{"compound": "MgPb2SnSe4", "space_group": "C2/m", "system": "at 3 GPa", "method": "LDA", "remark": "doubtful: the gap is so narrow that the bands may be crossed or inverted", "calculated band gap Eg [eV]": 0.11}